DFT results

formula; symmetry; case; functional; remark; result
low-density amorphous InGaZnO4 (4.75 g/cm³); -; "O atom (bonded to 1 In, 1 Ga and 2 Zn; 3.41 Å from the defect) at interstitial H (charge +1; as a hydroxyl; nearest metals Zn at 2.4 Å, Ga at 2.5 Å, Zn at 2.7 Å, Zn at 3.3 Å and Zn at 3.3 Å)"; r2SCAN; "not checked against measurements; a learned potential made the glass; includes a lasting rearrangement of the glass; without the cell's charged background, about 0.2 eV higher per unit of positive charge; with the core hole its sign may differ"; "O 1s BE shift (initial state only) vs. mean O BE of the defect-free film 0.07 eV; ΔE_B(O 1s, initial state) with respect to the same site in the defect-free cell 0.20 eV"
the reaction IrCl(CO)2* → Ir(CO)2* + Cl* on Ir(111); -; -; harmonic transition-state theory on optB88-vdW//rev-vdW-DF2; the same calculation in rev-vdW-DF2 missed its lab check on barriers; "log10 of the forward rate coefficient in s⁻¹ at 200 °C 10.2; log10 of the forward rate coefficient in s⁻¹ at 300 °C 10.7; log10 of the forward rate coefficient in s⁻¹ at 400 °C 11.2; log10 of the site-normalized backward rate constant in s⁻¹ at unit coverages, 300 °C 11.3"
clean (101) surface of anatase TiO2; -; reaction Ti* + NbF5(g) → [1 Nb in Ti's place, with 1 F adsorbed]* + TiF4(g) at a top Ti atom (originally bonded to 5 O), 1.55 nm² surface cell; HSE06-D3(BJ)//r2SCAN+rVV10; not checked against measurements; conversion energy ΔE_conv -0.84 eV
pristine Ru(0001); -; ordered monolayer of the thiol C11H22S (R-SH → RS* + ½ H2, R = undec-10-enyl), packing density 4.54 molecules/nm², 2 per supercell; rev-vdW-DF2; not checked against measurements; "SAM formation energy per molecule vs the unfunctionalized surface and gas-phase precursor (negative if exothermic) -2.99 eV; areal reaction energy ΔE/A (uncoated surface and gas as reference, ΔE < 0 favorable) -13.6 eV/nm²; φ (uncoated substrate) 5.34 eV"
isolated Ti⁰–Ag⁰ atom pair; -; lowest state found, classical two-body scattering using the repulsive portion of V(R), COM collision energy; scalar-relativistic LDA; not checked against measurements; "cross section for momentum transfer at an energy of 100 eV 3.96 Å²; cross section for momentum transfer at an energy of 300 eV 2.47 Å²; cross section for momentum transfer at an energy of 1000 eV 1.37 Å²; cross section for momentum transfer at an energy of 3000 eV 0.707 Å²"
oxygen vacancy with incorporated nitrogen near the interface between amorphous HfO2 and the amorphous In3GaZn2O8 beneath it; -; 6.4 Å from interface 1 on the amorphous In3GaZn2O8 side; HSE06; "one site in one model; a lower structure may be missing; includes a wider rearrangement of the stack; not checked against measurements"; "defect passivation energy, N2 molecule reference, mid-gap Fermi level of amorphous In3GaZn2O8 (negative = energy released) 3.25 eV; reaction energy of passivation by NH3 with release of 3/2 H2, Fermi level at midgap of amorphous In3GaZn2O8 (negative = exothermic) 4.37 eV"
clean Si(001)-2×1, with its top layer of Ge; -; reaction Te (adatom) + Ge (top layer) → Te (top layer) + Ge (adatom) (incorporation of an adatom), 2.36 nm² supercell; r2SCAN+rVV10; -; mean length of the Te atom's bonds to the host (as an adatom) 2.60 Å
isolated V⁰–Se⁰ atom pair; -; lowest electronic state found, head-on collision, vs. center-of-mass energy; scalar-relativistic LDA; not checked against measurements; "minimum interatomic separation R_min in a collision at 1 eV 1.626 Å; minimum interatomic separation R_min in a collision at 3 eV 1.574 Å; minimum interatomic separation R_min in a collision at 10 eV 1.451 Å; minimum interatomic separation R_min in a collision at 30 eV 1.266 Å; minimum interatomic separation R_min in a collision at 100 eV 1.014 Å; minimum interatomic separation R_min in a collision at 300 eV 0.780 Å"
amorphous In-Ga-Zn oxide (In:Ga:Zn = 3:1:2); -; "O atom (bonded to 1 In and 3 Zn; 3.76 Å from the defect) at an O vacancy holding two H (charge 0; as two H on metals; the missing O was bonded to 2 In and 1 Ga; nearest metals Ga at 1.8 Å, In at 2.1 Å, In at 2.4 Å, Ga at 3.4 Å and Zn at 3.5 Å)"; HSE06 on r2SCAN geometries; "such values missed their lab check; a learned potential made the glass; the sign means little, as η is near 1"; ¹⁷O QCC (C_Q) 2.49 MHz
amorphous Al2O3 capacitor with TiN(001) electrodes and 5.2 excess O atoms per nm²; -; "O atom (bonded to 4 Al at 1.82 to 2.14 Å; 4.6 Å from the defect's centre; 4.0 Å into the amorphous Al2O3 from the electrode's outer plane) at an O vacancy (1.9 Å into the amorphous Al2O3 from the electrode's outer plane) in a stack"; PBEsol ΔSCF on r2SCAN geometries; "atoms' shifts narrowly missed their lab check; one small model of the interface; the stack has a lower, rebuilt form; the shift's zero is unsure by a few tenths of an eV"; "O 1s core-level shift relative to the mean binding energy 3 to 5.5 Å from the metal in defect-free amorphous Al2O3 0.82 eV; O 1s core-level shift in the initial-state approximation, referenced to the average over sites 3–5.5 Å from the metal in defect-free a-Al2O3 0.87 eV; total minus initial-state O 1s binding-energy shift, both referenced to the average 3–5.5 Å from the metal in amorphous Al2O3 without the defect -0.05 eV"
wurtzite GaN; -; (0001) film at -1% biaxial strain; r2SCAN+rVV10; not checked against measurements; k_t^2 1.2 %
dissociative ionization of gaseous InFI2 into InFI + I⁺ + 2 e⁻ by electron impact; -; -; ωB97M-V//ωB97X-D3(BJ); not checked against measurements; thermochemical threshold E_th(0 K) 12.82 eV
amorphous In-Zn-O with In:Zn = 1:2; -; "Zn atom (bonded to 3 O; to 4 O without the defect; 2.44 Å from the defect) at an O vacancy (charge 0; the missing O was bonded to 1 In and 3 Zn; nearest metals In at 1.3 Å, Zn at 1.7 Å, Zn at 2.4 Å, Zn at 2.6 Å and Zn at 3.5 Å)"; r2SCAN; "not checked against measurements; a learned potential made the glass; with the core hole its sign may differ"; "Zn 1s BE shift (initial state only) vs. mean Zn BE of the defect-free film 0.83 eV; ΔE_B(Zn 1s, initial state) with respect to the same site in the defect-free cell 0.78 eV"
isolated Be⁰–Cr⁰ atom pair; -; zero of energy at infinitely separated atoms, lowest electronic state obtained; scalar-relativistic r2SCAN; not checked against measurements; "interatomic potential energy U(r) at r = 0.3 Å 896.6 eV; interatomic potential energy U(r) at r = 0.35 Å 613.3 eV; interatomic potential energy U(r) at r = 0.4 Å 436.2 eV; interatomic potential energy U(r) at r = 0.45 Å 321.1 eV; interatomic potential energy U(r) at r = 0.5 Å 242.6 eV; interatomic potential energy U(r) at r = 0.6 Å 143.1 eV"
cubic GaAs; -; Pt interstitial (Pt_i); r2SCAN; -; "Q_Bader(Pt), q = +1 -0.59 e; Q_Bader(Pt), q = 0 -0.63 e"
In,Ta-codoped polar orthorhombic ZrO2 (Pca2₁) with 6.25% In and 6.25% Ta on the cation sites; -; zero pressure, single Zr28In2Ta2O64 SQS realization, uniform (no nucleation or domain walls) switching via Pbcm with through-plane O displacement past the cations; r2SCAN+rVV10; -; "mean anion–cation relative displacement 0.699 Å; effective charge of an anion over its travel -2.02 e"
rhombohedral BaTiO3; R3m; interstitial As; r2SCAN with HSE06 band edges; "a lower state may be missing; an unsure finite-size correction; the host's gap is unsure"; "(+5/+3) defect level above the top of the valence band 1.24 eV; (+5/+3) defect level below the bottom of the conduction band 2.72 eV"
beta-MgPd3; Pm-3m; -; HSE06; "not checked against measurements; this method has a lower state, which isn't used"; "combined area of the spin-up and spin-down Fermi surfaces 33.0 Å⁻²; average carrier speed at the Fermi level 7.98 ×10⁵ m/s; Fermi-level DOS per atom 0.589 states/(eV atom)"
Pca2₁ HfO2 with 6.25% Ti on the cation sites; -; (001)-oriented film at +2% biaxial strain, single Hf30Ti2O64 special quasirandom structure; PBEsol; not checked against measurements; "unit-cell parameter a 5.323 Å; b 5.098 Å; c-axis lattice parameter 4.978 Å"
the reaction Ta(NH)F* → TaNF* + H* on N-terminated ε-TaN(10-11); -; -; rev-vdW-DF2; this method puts whole depositions too far uphill; reaction energy E_rxn, non-interacting separate adsorbates -0.78 eV
Y,Ta-codoped polar orthorhombic Hf0.5Zr0.5O2 (Pca2₁) with 6.25% Y and 6.25% Ta on the cation sites; -; no applied stress, Hf14Zr14Y2Ta2O64 quasirandom supercell (one configuration), homogeneous reversal via polar-spacer layer interchange; r2SCAN; not checked against measurements; "relative energy of the reversed state (initial state = 0, dopants not redistributed) -2.5 meV per formula unit; P_s along c (ΔP/2) 51.3 μC/cm²"
amorphous Si3N4 film surface with NH2 and NH site densities of 4.3 and 4.3 nm⁻², respectively; -; "MoO2Cl2 adsorbed on a full inhibitor layer of CF3COOH (bound by CF3COOH + NH2* → C2O2F3* + NH3; 3.4 per nm²), supercell area 1.16 nm², p_gas = 10 Pa"; transition-state theory on ωB97M-V//r2SCAN+rVV10; "not checked against measurements; one patch of a glass that a learned potential made; the slab has a lower form; with estimated vibrations"; log10(equilibrium coverage) of the molecularly adsorbed species at 400 °C, as a fraction of sites and with reactions neglected -7.5
amorphous Al2O3 film surface with an areal OH density of 7.2/nm²; -; "reaction MoCl5 → MoCl4* + Cl* at a full inhibitor layer of trichloro(propyl)silane (bound by Si(nPr)Cl3 + H* → SiC3H7Cl2* + HCl; 2.7 per nm²), less one molecule per cell,, 1.11 nm² supercell"; r2SCAN+rVV10; "one patch of a glass that a learned potential made; the slab has a lower form"; "QTAIM charge of the reacting Al atom at the transition state 2.59 e; QTAIM charge of the reacting O atom at the transition state -1.35 e; QTAIM charge of the reacting Mo atom at the transition state 2.12 e; QTAIM charge of the reacting Cl atom at the transition state -0.70 e"
uptake of one C2H8O7P2 molecule by [TaO(OH)3(H2O)2](aq) to produce [Ta(C2H6O7P2)(OH)3(H2O)](aq) with loss of 2 H2O; -; ligand, in any protonation state: 1-hydroxyethane-1,1-diphosphonate; ωB97M-V/SMD//B3LYP-D4 with no outer waters; not checked against measurements, and ωB97M-V/SMD's mean absolute error on binding constants is 8.1 log units; "log10 equilibrium constant (25 °C) 17.5; standard Gibbs energy of reaction (Δ_rG°) at 25 °C -99.7 kJ mol⁻¹"